Relaxed structures from a DFT study of interstitial Zn at the Ga core of the 90° Shockley partial in GaSb (F-43m)

They can include metastable forms and reference structures, such as a clean host or a free molecule. Learned potentials proposed many of the starting structures, and made any amorphous part.

The defect in the dipole's cell (Ga288Sb288Zn, charge +1, net moment 1 μB), relaxed in r2SCAN:
577
Lattice="21.2393 -21.3152 0.0118 23.7565 21.3152 -0.032 0 0 17.3492" pbc="T T T"
Sb 22.112 -18.204 0.02
Ga 24.577 -17.295 0.006
Sb 16.969 -14.642 0.014
Sb 24.478 -14.641 0.008
Ga 19.475 -13.751 0.015
Sb 11.879 -11.106 0.02
Sb 19.439 -11.089 0.011
Sb 26.914 -11.064 -0.001
Ga 21.946 -10.203 0.007
Sb 21.981 -7.544 0.008
Ga 16.981 -6.657 0.003
Ga 24.487 -6.651 0.001
Ga 31.92 -6.694 0.008
Ga 9.299 -6.639 0.013
Sb 9.207 -3.968 0.007
Sb 17.107 -3.993 -0.005
Sb 24.609 -3.992 0
Sb 31.969 -4.047 0
Ga 4.145 -3.112 0.016
Ga 19.659 -3.11 0.003
Sb 20.025 -0.464 -0.005
Ga 8.578 0.433 0.033
Ga 1.244 0.457 0.049
Sb 22.856 3.109 -0.002
Sb 38.349 3.055 0.008
Sb 15.489 3.254 0.007
Ga 33.08 3.898 0.048
Ga 25.384 4.014 -0.006
Ga 40.842 4.013 -0.003
Ga 17.995 4.065 0.015
Sb 33.096 6.594 0.012
Sb 18.057 6.695 0.006
Sb 25.499 6.67 -0.003
Ga 28.025 7.544 -0.001
Ga 35.626 7.513 -0.007
Ga 20.549 7.572 0
Sb 13.121 10.183 -0.016
Sb 20.568 10.217 0
Sb 28.061 10.208 -0.003
Ga 15.607 11.049 0.019
Ga 23.059 11.107 -0.006
Ga 30.579 11.088 0.007
Sb 23.021 13.761 -0.007
Sb 30.551 13.76 -0.009
Ga 18.054 14.581 -0.017
Ga 25.513 14.65 -0.011
Sb 25.408 17.307 -0.014
Ga 20.405 18.183 -0.014
Sb 3.777 -0.455 0.085
Sb 15.583 13.683 0.054
Ga 34.473 -3.26 0.155
Ga 15.085 0.684 0.326
Sb 34.999 -0.681 0.634
Ga 12.752 0.602 1.276
Sb 37.611 -0.652 1.935
Sb 13.228 -3.889 1.996
Sb 30.62 -11.082 2.14
Ga 13.172 -6.584 2.094
Sb 31.093 -0.493 2.097
Ga 26.283 0.46 2.093
Sb 26.637 3.106 2.15
Sb 11.799 3.188 2.059
Ga 6.997 4.083 2.113
Ga 9.398 7.611 2.091
Sb 18.382 -18.197 2.187
Ga 20.866 -17.291 2.188
Sb 20.744 -14.64 2.181
Sb 28.173 -14.6 2.154
Ga 15.651 -13.805 2.183
Ga 23.232 -13.748 2.174
Sb 15.648 -11.115 2.174
Sb 23.194 -11.095 2.172
Ga 33.123 -10.277 2.157
Ga 10.62 -10.183 2.191
Ga 18.17 -10.215 2.183
Ga 25.681 -10.194 2.171
Sb 33.112 -7.655 2.158
Sb 10.632 -7.484 2.174
Sb 18.21 -7.541 2.188
Sb 25.712 -7.544 2.168
Ga 20.737 -6.661 2.179
Ga 28.206 -6.666 2.157
Sb 5.453 -3.971 2.195
Sb 20.866 -3.997 2.184
Sb 28.303 -4.012 2.155
Ga 38.005 -3.265 2.164
Ga 15.861 -3.078 2.15
Ga 23.393 -3.092 2.166
Ga 30.8 -3.15 2.171
Ga 7.964 -3.043 2.219
Sb 16.462 -0.459 2.245
Sb 23.731 -0.443 2.153
Ga 5.036 0.484 2.231
Ga 18.95 0.457 2.199
Ga 42.511 0.467 2.158
Sb 4.571 3.121 2.17
Sb 19.156 3.11 2.178
Ga 36.931 3.848 2.166
Ga 21.656 4.014 2.17
Ga 29.213 3.959 2.155
Ga 14.299 4.117 2.181
Sb 29.295 6.635 2.158
Sb 36.881 6.559 2.156
Sb 14.323 6.738 2.176
Sb 21.764 6.667 2.168
Ga 31.841 7.495 2.195
Ga 16.831 7.55 2.178
Ga 24.266 7.566 2.166
Sb 16.843 10.185 2.185
Sb 24.304 10.224 2.166
Sb 31.864 10.191 2.173
Ga 19.323 11.087 2.17
Ga 26.811 11.114 2.164
Sb 19.283 13.734 2.17
Sb 26.786 13.778 2.162
Ga 21.76 14.635 2.162
Ga 29.296 14.674 2.164
Sb 21.649 17.287 2.156
Ga 24.118 18.193 2.151
Sb 23.78 20.853 2.165
Ga 35.59 -6.814 2.261
Sb 35.563 -4.188 2.344
Sb 34.284 3.001 2.271
Sb 7.636 -0.367 2.361
Ga 33.554 0.427 2.541
Zn 10.779 0.932 3.163
Sb 12.844 -0.545 3.967
Ga 12.053 -3.121 4.246
Ga 29.889 0.431 4.246
Ga 38.643 0.439 4.24
Sb 16.963 -14.658 4.347
Sb 24.467 -14.644 4.346
Ga 19.471 -13.765 4.347
Ga 26.94 -13.75 4.34
Sb 19.441 -11.103 4.345
Sb 26.898 -11.109 4.336
Ga 14.39 -10.176 4.332
Ga 21.947 -10.215 4.341
Ga 29.38 -10.243 4.319
Sb 21.985 -7.557 4.34
Sb 29.377 -7.614 4.326
Sb 14.411 -7.48 4.306
Ga 31.877 -6.844 4.326
Ga 24.486 -6.654 4.334
Sb 31.878 -4.23 4.316
Sb 24.606 -3.999 4.328
Ga 27.111 -3.104 4.32
Sb 3.758 -0.454 4.345
Sb 27.391 -0.453 4.301
Sb 41.226 -0.465 4.264
Ga 1.238 0.46 4.34
Sb 15.463 3.128 4.319
Sb 22.871 3.109 4.335
Sb 38.311 3.088 4.325
Sb 8.155 3.308 4.348
Ga 17.959 4.009 4.345
Ga 25.401 4.007 4.323
Ga 40.832 3.996 4.315
Ga 10.609 4.224 4.298
Sb 18.04 6.655 4.345
Sb 25.515 6.671 4.327
Sb 10.642 6.825 4.271
Ga 20.532 7.549 4.336
Ga 35.627 7.493 4.336
Ga 13.134 7.627 4.345
Ga 28.041 7.555 4.323
Sb 13.121 10.242 4.339
Sb 20.559 10.198 4.336
Sb 28.085 10.229 4.326
Ga 23.048 11.1 4.334
Ga 30.609 11.127 4.334
Sb 23.01 13.755 4.332
Sb 30.613 13.817 4.325
Ga 18.052 14.609 4.347
Ga 25.501 14.644 4.327
Sb 25.386 17.3 4.322
Ga 20.404 18.2 4.32
Sb 22.116 -18.203 4.355
Ga 24.581 -17.289 4.354
Sb 11.879 -11.12 4.354
Ga 16.957 -6.624 4.356
Ga 9.383 -6.547 4.354
Sb 39.206 -4.061 4.367
Sb 17.055 -3.949 4.369
Sb 9.393 -3.831 4.351
Ga 4.114 -3.115 4.35
Ga 19.63 -3.089 4.35
Sb 20 -0.442 4.428
Ga 15.303 0.477 4.402
Ga 22.549 0.459 4.359
Sb 30.436 3.054 4.351
Ga 33.056 3.892 4.447
Sb 33.088 6.587 4.394
Ga 15.624 11.045 4.363
Sb 15.603 13.665 4.396
Ga 34.295 -3.293 4.505
Ga 8.756 0.751 4.615
Sb 33.802 -0.699 4.974
Ga 11.246 0.652 5.817
Sb 31.175 -0.674 6.267
Sb 11.821 3.196 6.385
Sb 18.35 -18.208 6.523
Ga 20.844 -17.309 6.523
Sb 20.729 -14.653 6.522
Sb 28.17 -14.577 6.533
Ga 15.698 -13.755 6.516
Ga 23.22 -13.762 6.52
Sb 15.671 -11.083 6.498
Sb 23.181 -11.107 6.515
Sb 30.621 -11.076 6.495
Ga 10.621 -10.191 6.524
Ga 18.19 -10.205 6.512
Ga 25.668 -10.213 6.505
Ga 33.115 -10.241 6.521
Sb 25.69 -7.565 6.506
Sb 33.105 -7.621 6.524
Sb 10.631 -7.493 6.525
Sb 18.229 -7.541 6.507
Ga 20.752 -6.66 6.507
Ga 28.184 -6.705 6.498
Ga 13.17 -6.597 6.505
Sb 28.247 -4.063 6.496
Sb 5.434 -3.997 6.508
Sb 20.881 -4.002 6.504
Sb 13.233 -3.904 6.504
Ga 30.738 -3.27 6.466
Ga 37.946 -3.151 6.516
Ga 7.94 -3.075 6.499
Ga 23.408 -3.098 6.501
Sb 23.754 -0.451 6.515
Sb 37.643 -0.491 6.477
Ga 4.907 0.477 6.515
Ga 26.264 0.475 6.49
Ga 42.469 0.451 6.453
Sb 4.573 3.128 6.513
Sb 19.134 3.096 6.519
Sb 26.619 3.119 6.502
Ga 14.318 4.041 6.496
Ga 21.648 3.998 6.502
Ga 29.173 3.998 6.491
Ga 37.034 3.976 6.532
Sb 36.946 6.646 6.504
Sb 14.333 6.681 6.493
Sb 21.759 6.657 6.503
Sb 29.28 6.663 6.502
Ga 16.826 7.542 6.516
Ga 31.819 7.531 6.535
Ga 9.406 7.613 6.473
Ga 24.265 7.552 6.496
Sb 16.844 10.179 6.531
Sb 24.302 10.212 6.498
Sb 31.857 10.213 6.512
Ga 19.326 11.077 6.506
Ga 26.81 11.098 6.495
Sb 19.292 13.722 6.506
Sb 26.779 13.762 6.491
Ga 21.76 14.65 6.499
Ga 29.287 14.652 6.49
Sb 21.652 17.306 6.494
Ga 24.124 18.208 6.49
Sb 23.792 20.869 6.474
Ga 35.593 -6.796 6.567
Sb 35.555 -4.174 6.623
Ga 15.824 -3.024 6.559
Sb 7.417 -0.426 6.562
Ga 18.702 0.455 6.591
Sb 34.508 3.063 6.61
Ga 6.995 4.114 6.56
Sb 16.097 -0.363 6.764
Ga 35.175 0.479 6.879
Sb 11.039 -0.446 8.263
Ga 30.129 0.442 8.535
Ga 11.716 -3.055 8.56
Sb 27.543 -0.457 8.597
Sb 30.47 3.085 8.633
Ga 10.676 4.105 8.596
Sb 10.646 6.729 8.618
Sb 22.108 -18.209 8.692
Ga 24.573 -17.304 8.697
Sb 16.966 -14.647 8.691
Sb 24.474 -14.649 8.687
Ga 19.471 -13.754 8.693
Ga 26.931 -13.704 8.692
Sb 11.879 -11.112 8.698
Sb 19.438 -11.091 8.688
Sb 26.904 -11.069 8.681
Ga 14.403 -10.215 8.674
Ga 21.945 -10.205 8.684
Ga 29.392 -10.203 8.664
Sb 29.406 -7.568 8.671
Sb 14.448 -7.537 8.651
Sb 21.98 -7.545 8.684
Ga 16.983 -6.657 8.679
Ga 24.487 -6.652 8.678
Ga 31.897 -6.724 8.687
Ga 9.3 -6.642 8.692
Sb 31.928 -4.088 8.675
Sb 39.189 -4.071 8.669
Sb 9.21 -3.972 8.696
Sb 17.109 -3.994 8.677
Sb 24.608 -3.993 8.677
Ga 4.152 -3.101 8.691
Ga 19.66 -3.11 8.678
Ga 27.12 -3.097 8.667
Sb 20.023 -0.464 8.684
Sb 41.348 -0.467 8.655
Sb 3.822 -0.44 8.737
Ga 38.835 0.395 8.66
Ga 1.261 0.453 8.692
Ga 22.535 0.461 8.661
Sb 38.34 3.044 8.686
Sb 8.255 3.138 8.668
Sb 22.857 3.108 8.676
Sb 15.523 3.241 8.693
Ga 33.076 3.897 8.732
Ga 25.385 4.012 8.671
Ga 40.829 4.006 8.673
Ga 18.003 4.069 8.683
Sb 33.095 6.592 8.692
Sb 18.069 6.698 8.684
Sb 25.5 6.668 8.672
Ga 28.025 7.543 8.674
Ga 35.627 7.505 8.675
Ga 13.13 7.575 8.66
Ga 20.555 7.577 8.673
Sb 13.124 10.197 8.659
Sb 20.575 10.222 8.676
Sb 28.061 10.208 8.672
Ga 15.61 11.061 8.698
Ga 23.064 11.115 8.666
Ga 30.579 11.086 8.684
Sb 15.579 13.692 8.732
Sb 23.025 13.769 8.664
Sb 30.552 13.759 8.67
Ga 18.044 14.604 8.665
Ga 25.518 14.659 8.661
Sb 25.414 17.317 8.654
Ga 20.392 18.189 8.663
Ga 34.41 -3.273 8.816
Ga 8.581 0.472 8.751
Ga 14.955 0.683 9.021
Sb 34.883 -0.711 9.226
Ga 12.673 0.672 10.022
Sb 13.233 -3.874 10.687
Sb 37.515 -0.575 10.729
Sb 11.877 3.153 10.717
Sb 28.181 -14.61 10.834
Sb 23.192 -11.098 10.849
Sb 30.624 -11.09 10.821
Ga 33.124 -10.274 10.836
Sb 33.114 -7.654 10.836
Sb 25.707 -7.546 10.847
Ga 28.201 -6.669 10.84
Ga 13.17 -6.567 10.773
Sb 28.297 -4.016 10.838
Ga 37.997 -3.17 10.845
Ga 23.392 -3.091 10.843
Ga 15.86 -3.05 10.82
Sb 31.081 -0.501 10.791
Sb 23.729 -0.442 10.83
Ga 26.282 0.46 10.772
Ga 42.533 0.461 10.818
Sb 4.584 3.103 10.847
Sb 26.635 3.106 10.829
Ga 21.648 4.009 10.846
Ga 29.21 3.962 10.832
Ga 7.01 4.07 10.811
Ga 14.283 4.161 10.82
Sb 29.294 6.638 10.835
Sb 36.883 6.551 10.838
Sb 21.763 6.663 10.842
Sb 14.352 6.767 10.849
Ga 9.407 7.602 10.782
Ga 24.264 7.565 10.84
Sb 24.303 10.223 10.839
Ga 19.331 11.102 10.843
Ga 26.809 11.114 10.838
Sb 19.289 13.746 10.84
Sb 26.785 13.777 10.834
Ga 21.765 14.642 10.833
Ga 29.292 14.675 10.841
Sb 21.655 17.291 10.823
Ga 24.123 18.196 10.82
Sb 23.804 20.855 10.816
Sb 18.377 -18.203 10.861
Ga 20.859 -17.297 10.862
Sb 20.743 -14.644 10.856
Ga 15.651 -13.808 10.862
Ga 23.231 -13.752 10.852
Sb 15.649 -11.118 10.852
Ga 10.62 -10.177 10.868
Ga 18.17 -10.215 10.859
Ga 25.678 -10.194 10.852
Sb 10.633 -7.477 10.855
Sb 18.21 -7.54 10.865
Ga 35.585 -6.786 10.935
Ga 20.737 -6.659 10.855
Sb 5.453 -3.974 10.868
Sb 20.865 -3.996 10.862
Ga 30.793 -3.157 10.85
Ga 7.957 -3.03 10.905
Sb 16.418 -0.434 10.915
Ga 5.08 0.463 10.916
Ga 18.908 0.453 10.876
Sb 34.295 2.986 10.943
Sb 19.149 3.107 10.852
Ga 36.945 3.836 10.855
Ga 31.842 7.494 10.874
Ga 16.848 7.574 10.851
Sb 16.855 10.203 10.86
Sb 31.865 10.191 10.85
Sb 35.568 -4.161 10.999
Sb 7.67 -0.363 11.075
Ga 33.55 0.412 11.198
Sb 12.673 -0.392 12.544
Ga 12.069 -2.987 12.901
Ga 29.876 0.438 12.924
Ga 38.781 0.441 12.874
Ga 10.658 4.122 12.909
Sb 10.653 6.746 12.931
Sb 22.115 -18.205 13.027
Ga 24.582 -17.299 13.023
Sb 16.972 -14.655 13.023
Sb 24.472 -14.651 13.02
Ga 19.476 -13.76 13.022
Ga 26.945 -13.755 13.014
Sb 11.879 -11.117 13.03
Sb 19.444 -11.1 13.02
Sb 26.901 -11.113 13.012
Ga 14.389 -10.171 13.007
Ga 21.948 -10.211 13.017
Ga 29.384 -10.249 12.998
Sb 21.985 -7.554 13.016
Sb 29.381 -7.618 13.004
Sb 14.409 -7.474 12.981
Ga 31.88 -6.841 13.003
Ga 24.485 -6.651 13.013
Ga 16.954 -6.616 13.028
Ga 9.382 -6.513 13.03
Sb 31.887 -4.227 12.994
Sb 24.606 -3.997 13.008
Sb 39.216 -4.05 13.017
Sb 17.047 -3.942 13.038
Sb 9.409 -3.8 13.029
Ga 4.11 -3.121 13.023
Ga 19.621 -3.086 13.025
Ga 27.111 -3.104 13.002
Sb 3.758 -0.461 13.013
Sb 27.385 -0.452 12.982
Sb 41.332 -0.464 12.973
Ga 1.248 0.458 13.003
Ga 22.539 0.459 13.033
Sb 15.436 3.104 12.957
Sb 22.862 3.109 13.013
Sb 30.437 3.056 13.026
Sb 38.333 3.079 13.013
Sb 8.197 3.232 13.003
Ga 17.924 3.994 13.012
Ga 25.394 4.009 13
Ga 40.838 4.001 12.992
Sb 18.036 6.645 13.015
Sb 25.512 6.672 13.002
Ga 20.525 7.542 13.008
Ga 35.628 7.496 13.01
Ga 13.125 7.614 13.012
Ga 28.039 7.558 12.998
Sb 13.119 10.232 13.015
Sb 20.558 10.192 13.006
Sb 28.085 10.232 13
Ga 15.62 11.051 13.035
Ga 23.046 11.096 13.007
Ga 30.609 11.135 13.008
Sb 23.009 13.75 13.003
Sb 30.616 13.825 13
Ga 18.054 14.621 13.015
Ga 25.499 14.64 13
Sb 25.384 17.295 12.993
Ga 20.423 18.198 12.995
Sb 19.991 -0.44 13.094
Ga 15.153 0.437 13.054
Ga 33.066 3.877 13.118
Sb 33.093 6.578 13.071
Sb 15.603 13.675 13.064
Ga 34.306 -3.292 13.169
Ga 8.784 0.666 13.347
Sb 33.848 -0.697 13.66
Ga 11.069 0.657 14.344
Sb 31.195 -0.657 14.927
Ga 30.754 -3.251 15.139
Sb 37.723 -0.489 15.095
Ga 42.552 0.46 15.133
Sb 11.813 3.136 15.05
Ga 14.289 4.021 15.128
Ga 9.419 7.576 15.121
Sb 18.362 -18.207 15.2
Ga 20.85 -17.305 15.197
Sb 20.735 -14.649 15.195
Sb 28.178 -14.603 15.197
Ga 15.701 -13.752 15.187
Ga 23.225 -13.759 15.189
Sb 15.672 -11.08 15.171
Sb 23.185 -11.104 15.188
Sb 30.63 -11.103 15.165
Ga 10.62 -10.181 15.196
Ga 18.19 -10.201 15.185
Ga 25.672 -10.208 15.177
Ga 33.116 -10.245 15.195
Sb 25.696 -7.561 15.18
Sb 33.112 -7.62 15.198
Sb 10.63 -7.482 15.194
Sb 18.227 -7.537 15.179
Ga 35.601 -6.791 15.241
Ga 20.75 -6.658 15.182
Ga 28.19 -6.698 15.171
Ga 13.164 -6.568 15.169
Sb 28.262 -4.057 15.172
Sb 5.422 -4.013 15.181
Sb 20.877 -4.001 15.177
Sb 13.214 -3.872 15.156
Ga 37.975 -3.153 15.174
Ga 7.914 -3.064 15.17
Ga 23.403 -3.097 15.177
Ga 15.808 -3.028 15.231
Sb 23.749 -0.45 15.187
Ga 4.847 0.457 15.218
Ga 26.255 0.48 15.165
Sb 4.574 3.116 15.181
Sb 19.113 3.095 15.189
Sb 26.618 3.122 15.175
Ga 21.632 3.996 15.179
Ga 29.174 4.002 15.164
Ga 37.046 3.983 15.198
Ga 7.009 4.08 15.182
Sb 14.329 6.664 15.159
Sb 21.752 6.654 15.178
Sb 29.28 6.666 15.175
Sb 36.948 6.651 15.179
Ga 16.818 7.536 15.181
Ga 24.259 7.548 15.172
Ga 31.82 7.533 15.205
Sb 16.841 10.175 15.2
Sb 24.297 10.207 15.173
Sb 31.857 10.216 15.184
Ga 19.324 11.07 15.174
Ga 26.804 11.092 15.17
Sb 19.295 13.715 15.169
Sb 26.771 13.753 15.166
Ga 21.764 14.641 15.174
Ga 29.275 14.643 15.162
Sb 21.662 17.295 15.168
Ga 24.131 18.201 15.167
Sb 23.843 20.866 15.161
Sb 35.577 -4.163 15.29
Sb 7.326 -0.446 15.251
Ga 18.693 0.454 15.254
Sb 34.526 3.049 15.288
Sb 16.09 -0.368 15.385
Ga 35.279 0.476 15.55
Sb 11.057 -0.428 16.863
Ga 11.706 -3.029 17.225
Ga 30.127 0.443 17.193
Ga 38.906 0.425 17.247
Ga 10.62 4.079 17.205
Ga 26.939 -13.702 17.348
Ga 14.402 -10.209 17.344
Ga 29.405 -10.195 17.325
Sb 29.426 -7.554 17.339
Sb 14.445 -7.529 17.311
Sb 39.207 -4.095 17.325
Ga 27.121 -3.094 17.336
Sb 27.54 -0.454 17.266
Sb 41.398 -0.466 17.315
Ga 22.536 0.463 17.333
Sb 8.218 3.104 17.328
Sb 30.473 3.086 17.303
Sb 10.643 6.707 17.293
Ga 13.125 7.557 17.321
